HSE run on Ti6RuTeSe (P-62c) (remark: doubtful: it includes the strain energy of another functional's geometry) finished: E − E(P-6 ordering) = 19.04 meV atom⁻¹